DFT results

Task: estimate the HSE06 result for O vacancy near the amorphous La2O3/amorphous SiO2 interface (d_int = 6.1 Å (in a-La2O3, from interface #1)) (remark: one site in one model; shallow levels aren't counted; a nearby site is lower; a lower state of another sort isn't counted; includes a wider rearrangement of the stack; a lower structure may be missing).
Answer: energetically favored charge state with the Fermi level at the top of the valence band of amorphous La2O3 2 e and most stable charge state when EF lies at the CBM of a-La2O3 -1 e